formula & symmetry & theory & result \\
\hline
LaYGa2Al2 & P-3m1 & r2SCAN meta-GGA & reflectance (450 nm) 49 %; reflectance (550 nm) 46 %; reflectance (633 nm) 39 %; reflectance (650 nm) 40 % \\
Mg4CuAg & I422 & r2SCAN meta-GGA & volume 19.1 Å³ per atom \\
CuMg4O5 & C2/m & r2SCAN meta-GGA & elastic constant (C46) -15.8 GPa \\
Bi5Rh2O12 & C2/m & r2SCAN meta-GGA & unscreened plasma energy of free electrons 1.39 eV; least unscreened plasma energy over polarisations 0.78 eV; lowest plasmon 1.60 eV; width of clear window above plasmon 0.00 eV; sunlight absorbed by an opaque piece 72 %; daylight through a 10 nm film 78 % \\